Calculated properties

According to r2SCAN+rVV10 with HSE06 band edges, the cubic GaAs(110)/monoclinic Cu₂GeSe₃(010) heterojunction has a valence offset (film less substrate) of -0.203 eV and a conduction offset (film less substrate) of 0.620 eV. At the r2SCAN+rVV10 with HSE06 band edges level, the cubic NaBr(100)/cubic Cu₃NbSe₄(100) heterojunction shows a valence offset (film less substrate) of -1.89 eV and a conduction offset (film less substrate) of 1.30 eV.